DFT results

## CH3CHCHCH2* → CH2CHCHCH2* + H* on Mo(110)
optB88-vdW//rev-vdW-DF2 results
remark: the same calculation in rev-vdW-DF2 missed its lab check
activation barrier from the adsorbed reactant: 0.36 eV

## CNH2* → NH2* + C* on Ru(10-11)
rev-vdW-DF2 results
remark: this method missed its lab check
activation barrier from the adsorbed reactant: 1.14 eV